DFT results

HfC (space group Fm-3m), Mo diffusion by exchange with a vacancy, on the Hf sublattice, in a pair with one Hf vacancy / optB86b-vdW on r2SCAN geometries (remark: the same calculation in r2SCAN missed its lab check; a lower path may be missing) / activation energy for diffusion with a frozen-in vacancy concentration 4.98 eV
ZrSi2 (space group Cmcm), Rh diffusion by exchange with a vacancy, replacing Si, paired with a vacancy on the Si sublattice, axis lengths c < a < b / PBEsol on r2SCAN geometries (remark: the same calculation in r2SCAN missed its lab check) / activation energy for diffusion with a frozen-in vacancy concentration 1.72 eV
RuSi (space group Pm-3m), Pt diffusion by exchange with a vacancy, on the Si sublattice, in a pair with one Si vacancy / PBEsol on r2SCAN geometries (remark: the same calculation in r2SCAN missed its lab check; an upper bound) / activation energy for diffusion with a frozen-in vacancy concentration 2.67 eV
WSi2 (space group I4/mmm), Rh diffusion by exchange with a vacancy, on the Si sublattice, in a pair with one Si vacancy / optB86b-vdW on r2SCAN geometries (remark: the same calculation in r2SCAN missed its lab check; may not be converged with the cell's size; an upper bound) / activation energy for diffusion with a frozen-in vacancy concentration 0.48 eV
VN (space group P-6m2), Zn diffusion by exchange with a vacancy, on the N sublattice, in a pair with one N vacancy / PBEsol on r2SCAN geometries (remark: the same calculation in r2SCAN missed its lab check; an upper bound; a structure wasn't relaxed in its final electronic state) / activation energy for diffusion with a frozen-in vacancy concentration 2.36 eV
ZrN (space group Fm-3m), Hf migration by the vacancy mechanism, on Zr's site, paired with a vacancy of Zr / PBEsol on r2SCAN geometries (remark: the same calculation in r2SCAN missed its lab check) / activation energy for diffusion with a frozen-in vacancy concentration 4.64 eV
TiRu (space group Pm-3m), Zn diffusion by exchange with a vacancy, on the Ru sublattice, in a pair with one Ru vacancy / optB86b-vdW on r2SCAN geometries (remark: the same calculation in r2SCAN missed its lab check; an upper bound) / activation energy for diffusion with a frozen-in vacancy concentration 3.93 eV
IrO2 (space group P42/mnm), Mo diffusion by exchange with a vacancy, on the Ir sublattice, in a pair with one Ir vacancy / RPBE on r2SCAN geometries (remark: the same calculation in r2SCAN missed its lab check; a lower path may be missing) / activation energy for diffusion with a frozen-in vacancy concentration 3.30 eV
TiSi (space group Pnma), Ga diffusion by exchange with a vacancy, Si-site substitution plus Si vacancy, b < c < a cell convention / DFT (r2SCAN) (remark: this method missed its lab check) / activation energy for diffusion with a frozen-in vacancy concentration 3.00 eV
MoC (space group P-6m2), Bi migration by the vacancy mechanism, on Mo's site, paired with a vacancy of Mo / PBEsol on r2SCAN geometries (remark: the same calculation in r2SCAN missed its lab check) / activation energy for diffusion with a frozen-in vacancy concentration 2.38 eV
MoP (space group P-6m2), Ni migration by the vacancy mechanism, on P's site, paired with a vacancy of P / DFT (r2SCAN) (remark: this method missed its lab check; an upper bound) / activation energy for diffusion with a frozen-in vacancy concentration 1.86 eV
V2N (space group P-31m), In diffusion by exchange with a vacancy, on the V sublattice, in a pair with one V vacancy / DFT (r2SCAN) (remark: this method missed its lab check) / activation energy for diffusion with a frozen-in vacancy concentration 2.21 eV